DFT results

Compound & Symmetry & System & Method & Remark & Result \\
\hline
Al vacancy on Al-terminated L12 Al3Zr(110) & - & unreconstructed surface, lowest-energy termination & DFT-PBEsol & the same calculation in r2SCAN missed its lab check on pure metals' adatoms & activation energy for migration along [001] 0.99 eV; activation energy for diffusion along [001] (formation + migration), stoichiometric crystal at 300 °C 1.40 eV; migration energy perpendicular to [001] 0.93 eV; activation energy for diffusion perpendicular to [001] (formation + migration), stoichiometric crystal at 300 °C 1.34 eV \\
TaN (tantalum(III) nitride) & P$\bar{6}$m2 & interstitial Cu diffusion & RPBE on r2SCAN geometries & not checked against measurements; a lower path may be missing & barrier to long-range 3D migration 3.43 eV; solution energy at the highest saddle point, relative to bulk Cu 11.11 eV \\
Pd atom adsorbed on the mixed Pd–Si termination of Fe$_2$P-type Pd$_2$Si(10$\bar{1}$0) & - & unreconstructed surface, lowest-energy termination & RPBE & the same calculation in r2SCAN missed its lab check on pure metals' adatoms; a lower path may exist; the crystal distorts easily, so it may depend on the cell & migration energy perpendicular to [001] 1.60 eV; activation energy for diffusion perpendicular to [001] (formation + migration), stoichiometric crystal at 300 °C 1.75 eV \\
Al (aluminium) & - & diffusion of Al-site Zn via Al vacancies, path: the lowest for long-range travel & DFT-r2SCAN & - & barrier height for migration 0.72 eV \\
AlN (aluminium nitride) & - & interstitial He diffusion, path: the lowest for long-range travel along one line, charge 0 & DFT-HSE06 & not checked against measurements & barrier height for migration 1.73 eV; volume of migration, defined as +∂E$_m$/∂p 1.9 Å^3; strain derivative of the migration barrier for biaxial strain in the (001) plane (tensile positive) -131 meV/%; dE_m/dε (uniaxial stress ∥ [100], tensile ε > 0) -46 meV/% \\
anatase titanium(IV) oxide & I4$_1$/amd & interstitial Mg diffusion, path: the lowest for long-range travel, charge +2 & DFT-HSE06 & not checked against measurements & barrier height for migration 0.63 eV; volume of migration, defined as +∂E$_m$/∂p 1.9 Å^3; strain derivative of the migration barrier for biaxial strain in the (001) plane (tensile positive) 55 meV/%; (∂E$_m$/∂ε)_min over orientations, uniaxial stress along [100], tension positive -68 meV/%; highest change in migration barrier per unit tensile strain over all orientations, uniaxial stress along [100] 112 meV/% \\
zinc-blende ZnS & - & interstitial H diffusion, path: the lowest for long-range travel, charge -1 & DFT-r2SCAN & not checked against measurements & barrier height for migration 1.09 eV; volume of migration, defined as +∂E$_m$/∂p 0.1 Å^3; biaxial strain sensitivity of the activation energy for migration, (001) plane, tension positive, signed minimum over orientations -80 meV/%; dE_m/dε for in-plane biaxial strain, (001) plane (ε > 0 in tension, max. over orientations) 40 meV/%; (∂E$_m$/∂ε)_min over orientations, uniaxial stress along [110], tension positive -112 meV/%; highest change in migration barrier per unit tensile strain over all orientations, uniaxial stress along [110] 30 meV/% \\
NiAl (nickel monoaluminide) & Pm$\bar{3}$m & Na diffusion via vacancies, substitutional on the Al site, paired with V_Al & DFT-r2SCAN & not checked against measurements; an upper bound; activation energies built on it missed their lab check & barrier to long-range 3D migration 2.23 eV; E$_{saddle}$,max (solute hops) − E$_{min}$ (solute–vacancy pair) 1.09 eV \\
beta-Si3N4 & P63/m & Cr migration by the interstitial mechanism, path: the lowest for long-range travel along one line, charge +1 & DFT-PBEsol & not checked against measurements & barrier height for migration 0.17 eV; volume of migration, defined as +∂E$_m$/∂p 0.1 Å^3 \\
diffusion of the Sc vacancy along the coincidence interface of Al3Sc(111) with Ti(0001) & - & matched at 1:4 surface cells, rotated by 0°, Ti strained by -1.6% and -1.6% & RPBE & the same calculation in r2SCAN missed its lab check; an idealized interface & migration energy barrier in the [10$\bar{1}$] direction 2.08 eV; migration energy barrier in the [$\bar{1}$2$\bar{1}$] direction 2.08 eV; minimum migration barrier over directions, relative to the bulk value -1.16 eV; migration barrier in the easiest direction minus the bulk's, plus the segregation energy -1.14 eV \\
Al_ad on Al-terminated I4/mmm Al$_4$Ca(112) & - & unreconstructed surface, lowest-energy termination & DFT-r2SCAN & this method missed its lab check on pure metals' adatoms & activation energy for migration along [$\bar{1}$10] 0.75 eV; activation energy for diffusion along [$\bar{1}$10] (formation + migration), stoichiometric crystal at 300 °C 1.29 eV; migration energy perpendicular to [$\bar{1}$10] 0.95 eV; activation energy for diffusion perpendicular to [$\bar{1}$10] (formation + migration), stoichiometric crystal at 300 °C 1.49 eV \\
IrAl & Pm-3m & Al on Ir's site paired with one Ir vacancy & DFT-r2SCAN & this method missed its lab check on diffusion in compounds & barrier height for migration 3.94 eV; diffusion barrier with the lowest metastable state along the pathway as the energy zero 3.16 eV \\